[DFT-HSE06] Be2SnGeAs4 in I-4: mean atomic volume = 20.9 Å3/atom
[DFT-HSE06] Cd5ZnSe4Te2 in Cm, no. 8: Se–neighbour distance averaged over the 4 closest atoms = 2.661 angstrom
[DFT-HSE06] Al5As2Sb3 in R3m, no. 160, same cell size and shape as Ga5As2Sb3: calculated direct gap Eg,dir = 1.128 eV
[DFT-r2SCAN] Al5P3AsSb in R3m: formation enthalpy = -0.58 eV/atom